DFT results

tetragonal Bi(BF₄)F₂ (P4̄2m); r²SCAN; V/N 15.9 A^3/atom
LiLaTiO4 (P4/nmm); GGA-PBE; heat of formation -3.05 eV/atom
hexagonal YCuSn (P6₃mc); r²SCAN; rigidity modulus 58 GPa; Young's modulus (Y) 141 GPa
PrNiO₃ perovskite (Pnma); r²SCAN; density 7.38 g/cm³; decomposition energy (negative if stable) -109 meV/atom; density of states at the Fermi level 0.11 per eV per atom
hexagonal LiBaSb (P6₃/mmc); GGA-PBE; density 4.58 g/cm³; decomposition energy (negative if stable) -89 meV/atom; cohesive energy per atom 3.03 eV/atom
NaLaNiWO6 (P21); r²SCAN; net magnetic moment μ 0.00 μ_B/atom
triclinic MoSBr (P1̄); HSE; calculated band-gap energy 1.09 eV
orthorhombic HfTa₂Os₂B₂ (Cmmm); r²SCAN; rigidity modulus 163 GPa; Young's modulus (Y) 411 GPa
tetragonal EuSb₂O₄Cl (P4/mmm); r²SCAN+rVV10; density 6.54 g/cm³; decomposition energy (negative if stable) -4 meV/atom; cohesive energy per atom 4.64 eV/atom
kalsilite (KAlSiO4) (P63); HSE; calculated band-gap energy 6.30 eV
tetragonal KCr₂H₆ (I4₁/amd); r²SCAN; density 2.62 g/cm³; cohesive energy per atom 2.57 eV/atom; density of states at the Fermi level 0.17 per eV per atom
cubic Cs₂AgGdCl₆ (Fm3̄m); r²SCAN; density 3.95 g/cm³; decomposition energy (negative if stable) -16 meV/atom; cohesive energy per atom 3.76 eV/atom
orthorhombic CaCo₂O₄ (Pmmn); a learned potential, at 300 K with vibrations, on a structure that the potential relaxed and DFT didn't; MLIP atomic volume at 300 K with phonon contributions 10.70 A^3/atom
tetragonal GdYb₄O₅ (I4/mmm); r²SCAN; density 11.23 g/cm³; decomposition energy (negative if stable) 27 meV/atom; cohesive energy per atom 5.77 eV/atom; density of states at the Fermi level 0.28 per eV per atom
cubic Rh₂TaIn (Fm3̄m); r²SCAN; heat of formation -0.47 eV/atom
Na3MnRhO3F2 (P3m1); r²SCAN+U; magnetization allowing for noncollinear spins 0.00 T; m_net per magnetic atom (spins free to rotate) 0.00 μ_B